Simulation summary

Compound; Space group; System; Method; Median free path ℓ of the phonons that carry heat [nm]; Median phonon group velocity (heat-carrying modes) [km/s]; Median relaxation time of heat-carrying phonons [ps]
orthorhombic CaYCuTeS₂; Cmcm; at 600 K; r²SCAN; 13; 2.3; 5.0